crystal & case & functional & remark & ΔEB(Hf 4f7/2) relative to the substrate line [eV] \\
\hline
clean (001)-oriented monoclinic HfO2 surface & surface Hf atom (bonded to 6 O; 0.9 Å below the adsorbate-free surface's top heavy atom) beside reacted SiH4 (split into SiH3 (on Hf and O) and H (on Hf)), surface coverage 0.95 nm⁻² & HSE06 ΔSCF on r2SCAN+rVV10 geometries & its lab check passed, but had no case like this; the surface is metastable, as it has a lower form; other products may be lower; less sure for a transition metal in a compound & 0.01 \\